Calculated properties

crystal	space group	system	functional	result
CoS2O6F2	P-3	sheet, 1 layer	LDA+U	largest spin moment on one atom 2.655 μB
TaMo₅Mn₂Ru₄	I4mm, No. 107	-	HSE06	computed band gap 0.00 eV